InTi$_{2}$C [P6$_{3}$/mmc, hexagonal], biaxial ε$_{∥}$ = +2.4%, (10$\bar{1}$0) plane | HSE06 | calculated electronic band gap: 0.00 eV [lab value: unstrained InTi2C (P63/mmc): band gap 0 eV (a metal, no gap)]
PdZn$_{4}$Sr [P$\bar{6}$m2, hexagonal] | SevenNet-l3i5 (machine-learned potential) | volume per atom: 19.1 Å^3/atom
Ga$_{2}$SrH$_{6}$ [R3m, rhombohedral] | r2SCAN+rVV10 | volume per atom: 14.7 Å^3/atom
quaternary Heusler MnCoNiSn [F-43m], +1% biaxial strain in the (001) plane | HISS | volume per atom: 14.3 Å^3/atom